r²SCAN+rVV10 gives ordered AsTe₀.₅S₀.₅ in Imm2, No. 44 a calculated density of 4.75 g/cm³, a formation energy ΔEcp relative to the most competing phases of 96 meV per atom, a cohesion energy of 2.91 eV atom⁻¹ and a total density of states (TDOS) at EF of 0.01 per eV per atom.

r2SCAN gives ReRh₃Be₁₆Al₄ in P4̄3m, No. 215 a calculated density of 5.42 g/cm³, a formation energy ΔEcp relative to the most competing phases of 3 meV per atom, a cohesion energy of 4.62 eV atom⁻¹ and a total density of states (TDOS) at EF of 0.24 per eV per atom.

r²SCAN+U gives monazite-type praseodymium orthovanadate a calculated density of 5.20 g/cm³ and a formation energy ΔEcp relative to the most competing phases of 23 meV per atom. When PrVO4 (I41/amd) is measured, the density is 4820 kg/m³, or 4.82 g/cm³.

r2SCAN gives Sc₃AsSe₂ in C2/c, No. 15 a calculated density of 4.98 g/cm³, a formation energy ΔEcp relative to the most competing phases of 5 meV per atom, a cohesion energy of 5.11 eV atom⁻¹ and a total density of states (TDOS) at EF of 0.48 per eV per atom.

LDA predicts that pyrite-type iron diselenide has a calculated density of 7.91 g/cm³, a formation energy ΔEcp relative to the most competing phases of 18 meV per atom and a total density of states (TDOS) at EF of 0.07 per eV per atom. In experiments on it, the density is 7.34 g/cm³ (dzharkenite, pyrite type, from X-ray cell).

rev-vdW-DF2 predicts that BeAlB4 in Cmcm has a calculated density of 2.71 g/cm³, a formation energy ΔEcp relative to the most competing phases of 23 meV per atom and a total density of states (TDOS) at EF of 0.10 per eV per atom.

r2SCAN gives Pb₂GaSbSe₅ in Pnma, No. 62 a calculated density of 6.30 g/cm³, a formation energy ΔEcp relative to the most competing phases of 22 meV per atom and a cohesion energy of 3.19 eV atom⁻¹.

r2SCAN predicts that Rb₄CaP in P4/nmm, No. 129 has a calculated density of 1.81 g/cm³, a formation energy ΔEcp relative to the most competing phases of 15 meV per atom, a cohesion energy of 1.88 eV atom⁻¹ and a total density of states (TDOS) at EF of 0.37 per eV per atom.

r²SCAN+rVV10 gives ZrTe₃ (zirconium tritelluride) in P2₁/m, No. 11 a calculated density of 6.67 g/cm³, a formation energy ΔEcp relative to the most competing phases of -16 meV per atom, a cohesion energy of 4.20 eV atom⁻¹ and a total density of states (TDOS) at EF of 0.297 per eV per atom. Experimentally, it has a density of 6970 kg/m³, or 6.97 g/cm³.

r2SCAN gives LaSeS in P2₁/c, No. 14 a calculated density of 5.62 g/cm³, a formation energy ΔEcp relative to the most competing phases of -15 meV per atom and a cohesion energy of 5.24 eV atom⁻¹.

r²SCAN+rVV10 predicts that Ca₂TiSn₂O₈ in C2/m, No. 12 has a calculated density of 4.79 g/cm³ and a cohesion energy of 5.72 eV atom⁻¹.

r2SCAN predicts that TlPdF₅ in P2₁2₁2₁, No. 19 has a calculated density of 6.19 g/cm³, a formation energy ΔEcp relative to the most competing phases of 73 meV per atom and a cohesion energy of 3.19 eV atom⁻¹.

r²SCAN+U predicts that Gd₂CuO₄ (gadolinium cuprate) in I4/mmm, No. 139 has a calculated density of 8.20 g/cm³ and a formation energy ΔEcp relative to the most competing phases of 8 meV per atom.

r2SCAN predicts that W6OsPt in Pm-3 has a calculated density of 19.75 g/cm³, a formation energy ΔEcp relative to the most competing phases of 141 meV per atom, a cohesion energy of 7.64 eV atom⁻¹ and a total density of states (TDOS) at EF of 0.76 per eV per atom.

r2SCAN predicts that Fe₃N (triiron nitride) in C222₁, No. 20 has a calculated density of 7.20 g/cm³, a formation energy ΔEcp relative to the most competing phases of 76 meV per atom, a cohesion energy of 4.71 eV atom⁻¹ and a total density of states (TDOS) at EF of 0.44 per eV per atom. As measured, Fe3N (P6322) has a density of 7.353 g/cm³ (X-ray density).

r2SCAN gives Al₃BS₆ in P6₃, No. 173 a calculated density of 2.05 g/cm³ and a cohesion energy of 4.49 eV atom⁻¹.

r²SCAN+rVV10 predicts that BeGa₂S₄ in I4̄, No. 82 has a calculated density of 3.47 g/cm³, a formation energy ΔEcp relative to the most competing phases of 5 meV per atom and a cohesion energy of 4.13 eV atom⁻¹.

PBEsol predicts that Mo₄BP₃ in P6₃/mmc, No. 194 has a calculated density of 7.53 g/cm³, a formation energy ΔEcp relative to the most competing phases of 96 meV per atom and a total density of states (TDOS) at EF of 0.43 per eV per atom.

r²SCAN+rVV10 gives LiMgIn3As4 in P-4m2 a calculated density of 4.93 g/cm³, a formation energy ΔEcp relative to the most competing phases of 47 meV per atom and a cohesion energy of 3.11 eV atom⁻¹.

r²SCAN+U gives CaCo₃Ti₄O₁₂ in Im3̄, No. 204 a calculated density of 4.82 g/cm³ and a formation energy ΔEcp relative to the most competing phases of 34 meV per atom.

r2SCAN predicts that Fe₅O₈ in Cmc2₁, No. 36 has a calculated density of 4.96 g/cm³, a formation energy ΔEcp relative to the most competing phases of 58 meV per atom and a cohesion energy of 5.11 eV atom⁻¹.

r2SCAN gives Sr3Ni2(CN2)N2 in P-4m2 a calculated density of 4.66 g/cm³, a formation energy ΔEcp relative to the most competing phases of 43 meV per atom, a cohesion energy of 4.89 eV atom⁻¹ and a total density of states (TDOS) at EF of 0.26 per eV per atom.

r2SCAN predicts that Sr₂La₂PtZnPb₂ in P4̄m2, No. 115 has a calculated density of 7.83 g/cm³, a formation energy ΔEcp relative to the most competing phases of 200 meV per atom, a cohesion energy of 3.67 eV atom⁻¹ and a total density of states (TDOS) at EF of 0.21 per eV per atom.

r²SCAN+rVV10 gives CsCdP in I4₁/acd, No. 142 a calculated density of 4.53 g/cm³, a formation energy ΔEcp relative to the most competing phases of 47 meV per atom and a cohesion energy of 2.33 eV atom⁻¹.

r²SCAN+rVV10 predicts that TlBa₂PbO₆ in C2/m, No. 12 has a calculated density of 8.31 g/cm³, a formation energy ΔEcp relative to the most competing phases of 84 meV per atom and a total density of states (TDOS) at EF of 0.29 per eV per atom.

r2SCAN gives YMnCu₄ in F4̄3m, No. 216 a calculated density of 7.40 g/cm³, a formation energy ΔEcp relative to the most competing phases of 32 meV per atom, a cohesion energy of 3.98 eV atom⁻¹ and a total density of states (TDOS) at EF of 0.54 per eV per atom.

r2SCAN gives Nb₂MoTcB₆ in Amm2, No. 38 a calculated density of 7.70 g/cm³, a formation energy ΔEcp relative to the most competing phases of 14 meV per atom, a cohesion energy of 6.83 eV atom⁻¹ and a total density of states (TDOS) at EF of 0.27 per eV per atom.

r²SCAN+rVV10 predicts that BSCl in P63mc has a calculated density of 2.60 g/cm³, a formation energy ΔEcp relative to the most competing phases of 47 meV per atom and a cohesion energy of 4.30 eV atom⁻¹.

r2SCAN gives Bi₁₃O₂₀ in P23, No. 195 a calculated density of 9.17 g/cm³, a formation energy ΔEcp relative to the most competing phases of 24 meV per atom and a cohesion energy of 3.87 eV atom⁻¹.

r²SCANh predicts that Sn₄GeSbI in I4̄m2, No. 119 has a calculated density of 5.55 g/cm³ and a formation energy ΔEcp relative to the most competing phases of 105 meV per atom.

r²SCAN+U+rVV10 predicts that Ca₂FeTaO₆ in R3, No. 146 has a calculated density of 5.83 g/cm³ and a formation energy ΔEcp relative to the most competing phases of 22 meV per atom.

r2SCAN gives Li3BaYMg2Sb4 in P3m1 a calculated density of 4.44 g/cm³, a formation energy ΔEcp relative to the most competing phases of 40 meV per atom and a cohesion energy of 3.15 eV atom⁻¹.